When CuNb (space group No. 166) is calculated with DFT-PBE, the ΔE$_{f}$ is 0.24 eV/atom.
When Rh2P (space group Fm-3m) is calculated with vdW-DF-cx, the ΔE$_{f}$ is -0.69 eV/atom.
When InZn$_{2}$AgSe$_{4}$ (space group No. 8) is calculated with DFT (LDA) (remark: doubtful: it includes the strain energy of another functional's geometry), the ΔE$_{f}$ is -0.44 eV/atom.
When MoP (space group No. 109) is calculated with DFT-PBEsol, the ΔE$_{f}$ is -0.71 eV/atom.